DFT results

* Cd3AsBi (Cmme): LAK D(E) averaged from about 0.2 eV below to about 0.2 eV above EF 0.296 states/eV per atom
* BiLiCd (P4/nmm), in the unit cell of MgLiBi: PBEsol D(E) averaged from about 0.2 eV below to about 0.2 eV above EF 0.289 states/eV per atom
* Mn3Ta3Sb2 (Pmm2): r²SCAN D(E) averaged from about 0.2 eV below to about 0.2 eV above EF 0.879 states/eV per atom, spin polarization near EF 3.81 %, largest atomic spin magnetic moment 3.242 Bohr magnetons
* Pb3Sn3Si2 (Pmm2), 0.5 GPa: r²SCAN D(E) averaged from about 0.2 eV below to about 0.2 eV above EF 0.156 states/eV per atom
* VTaC2 (P4/mmm): WC D(E) averaged from about 0.2 eV below to about 0.2 eV above EF 0.499 states/eV per atom, Fermi velocity averaged over the Fermi surface 5.234 10⁵ m/s
* Al3Cu3Pt2 (P-6m2): LAK D(E) averaged from about 0.2 eV below to about 0.2 eV above EF 0.437 states/eV per atom
* AlTlHfP2 (P-4m2), in the unit cell of HfTlAlAs2: PBEsol (remark: doubtful: the k-mesh, or the interpolation on it, may be too coarse) D(E) averaged from about 0.2 eV below to about 0.2 eV above EF 0.698 states/eV per atom
* YGdSi4 (I-4m2): r²SCAN D(E) averaged from about 0.2 eV below to about 0.2 eV above EF 0.393 states/eV per atom, spin polarization near EF -0.09 %, largest atomic spin magnetic moment 6.789 Bohr magnetons